Calculated properties

Compound	Symmetry	Case	Functional	Remark	Result
bare AlN (10-10) substrate	-	surface Al atom (bonded to 3 N, and to N of the adsorbate; 0.1 Å below the adsorbate-free surface's top heavy atom) beside reacted SiMe3(NMe2) (split into C4H12NSi (on Al and N) and CH3 (on Al)), surface coverage 1.08 nm⁻²	HSE06 ΔSCF on r²SCAN+rVV10 geometries	its lab check passed, but had no case like this; its calibration, in a metal, may not carry over; other products may be lower	Al 2p3/2 core-level binding energy (CLBE, from the surface's pre-adsorption vacuum level, aligned to one measured peak) 77.53 eV
SiO2 (amorphous, dried, strained exposed Si, 1.4 free OH/nm²)	-	reaction [C4H9S]* + MoO2Cl2 → Cl* + [C4H9S]MoO2Cl at a full inhibitor layer of butanethiol (bound by BuSH → C4H9S* + H*; 0.7 per nm²), A = 1.45 nm² per cell	optB88-vdW//r²SCAN+rVV10	not checked against measurements; one patch of a glass that a learned potential made; the slab has a lower form	ΔE‡ relative to the separated reactants 0.27 eV; activation barrier relative to the adsorbed state 1.01 eV; reaction energy to the adsorbed products, relative to the separated reactants -0.68 eV; reaction energy from the separated reactants to the separated products 0.33 eV
a free-standing (111) film of 5 cation layers cut from polar orthorhombic (Pca21) HfO2	-	polar axis c, with 1 H2O taken up on each face and 1 × (H⁺ taken off on the positive face and H⁺ added on the negative face) per 45 Å² cell	r²SCAN+rVV10	not checked against measurements	average bond length of OH coordinated to 2 cations on the positively polarized surface 2.25 Å; ⟨q_Bader⟩ for OH coordinated by 2 cations on the positive polar face -0.68 e
oxygen interstitial (O_i) in a-In-Ga-Zn-O with In:Ga:Zn = 1:1:2	-	EF = E_CBM, μ_O = ½E(O2), peroxide site, bond lengths at q = 0: O(1)–Ga 1.96 Å, O(1)–Zn 2.06 Å, O(2)–Ga 1.88 Å, O(2)–Zn 1.93 Å	r2SCAN	a learned potential made the glass; not checked against measurements, and a related check on crystals missed; one site in one model	E_form, charge state -2 -1.50 eV
an O vacancy in amorphous Ga-Zn oxide (Ga:Zn = 2:1)	-	mean over sites	HSE06 (relaxed in HSE06)	a learned potential made the glass; not checked against measurements; the RPA puts such levels lower in energy	Ec − ε(0/+2) 0.51 eV; E_CBM − ε(+2/0), with any energy-lowering hop made in each charge state 0.37 eV; ε(+2/0) below the CBM, with both charge states at the same site 0.57 eV
Cu	Fm-3m	Ta on Cu's site	RPBE + defect scattering theory	-	residual resistivity increase per at.% of defects, dilute limit 15.2 μΩ cm per at.%
silicon-rich hydrogenated amorphous silicon nitride (SiN:H) with 13% H (modelled as Si52N56H16)	-	reaction Si-N + HF → Si-F + H-N of one molecule with one Si-N bond, at one 1.71 Å bond picked as typical, with the attacked Si bonded to 1 H and 3 N, and the leaving N to 3 Si at angles of 115° and 118° to the bond	transition-state theory on r²SCAN+rVV10	not checked against measurements; the glass is a bond-switching model; may be several orders of magnitude too high; rough, as the saddle's unstable mode wasn't resolved; the attacked bond doesn't fully break; no tunnelling or back reaction	intrinsic rate constant at 25 °C with the molecule in place at the bond (log10 of the value in s⁻¹) -5.8; log10(r/s⁻¹) for the per-bond rate r at 25 °C and an equilibrium gas pressure of 1 bar -11.9
cubic HfN	Fm-3m, cubic	interstitial Ni atom	r2SCAN	not checked against measurements; it pushes an atom of N off its site	impurity formation energy of Ni with μ_Ni = E_bulk(Ni) 6.08 eV
the gas-phase dissociation Co(CO)2(NO)(CNMe)⁻ → Co(CO)(NO)(CNMe)⁻ + CO	-	CNMe: methyl isocyanide	ωB97M-V//ωB97X-D3(BJ)	not checked against measurements; the double hybrid and the other functionals disagree; spin-contaminated	energy change on dissociation at 0 K 0.61 eV
anion dissociation (POF3⁻ → PF3 + O⁻, gas phase)	-	-	ωB97M-V//ωB97X-D3(BJ)	not checked against measurements	energy change on dissociation at 0 K 4.11 eV
isolated neutral Be–Sc diatomic system	-	lowest state found, a positive value means Sc is the positive end of the dipole	scalar-relativistic r²SCAN	-	dipole moment μ at an interatomic distance of 1.3 Å 4.64 D; dipole moment μ at an interatomic distance of 1.4 Å 4.31 D; dipole moment μ at an interatomic distance of 1.5 Å 4.10 D; dipole moment μ at an interatomic distance of 1.6 Å 3.54 D; dipole moment μ at an interatomic distance of 1.8 Å 3.11 D; dipole moment μ at an interatomic distance of 2 Å 1.66 D
solid Ga(NMe3)H3	-	molecular crystal, space group R3	rev-vdW-DF2	-	Ga-N bond length (avg.) 2.108 Å; closest intermolecular H···H contact 2.51 Å; intermolecular d_min(C···H) 3.10 Å; closest intermolecular C···C contact 3.80 Å; intermolecular d_min(Ga···C) 4.22 Å
MoO2Cl2* → MoO2Cl* + Cl* on Mo(110) precovered with 10.7 H/nm²	-	in-plane cell area 1.12 nm²	harmonic transition-state theory on RPBE//rev-vdW-DF2	the layer rearranges into a higher form than its reference, and a lower one may exist; it may split as it lands; may be too fast, as any rise to the separated fragments isn't counted	log10(k1/s⁻¹), forward step, T = 200 °C 10.6; log10(k1/s⁻¹), forward step, T = 300 °C 11.0; log10(k1/s⁻¹), forward step, T = 400 °C 11.3
gas-phase reaction Mg(NHMe)2 → MgH(NHMe) + HN=CH2	-	-	ωB97M(2)//PBE0-D3(BJ)	not checked against measurements	reaction enthalpy at 298 K 146.2 kJ/mol
4H-CSi	-	Be at the Si position, 4H structure, h site of the Si sublattice, defect charge -2, scattering by free carriers omitted, mean over directions	r²SCAN + T-matrix and Boltzmann transport	this method missed its lab check on dopants that give free carriers; the defect's scattering is probably a little low; the change in the bonds probably reaches beyond the atoms calculated	defect concentration at which κ_latt(300 K) is 10% below its defect-free value 3.6e+19 cm⁻³; defect concentration at which κ_latt(300 K) is 50% below its defect-free value 6.2e+20 cm⁻³
amorphous In-Ga-Zn oxide (In:Ga:Zn = 1:3:6)	-	O atom (bonded to 1 Ga and 2 Zn; 2.64 Å from the defect) at an O vacancy (charge 0; the missing O was bonded to 2 Ga and 1 Zn; nearest metals Ga at 1.3 Å, Ga at 1.3 Å, Zn at 3.0 Å, Zn at 3.0 Å and Zn at 3.5 Å)	LAK on r²SCAN geometries	such values missed their lab check; a learned potential made the glass; includes a lasting rearrangement of the glass	oxygen-17 quadrupolar coupling C_Q 3.98 MHz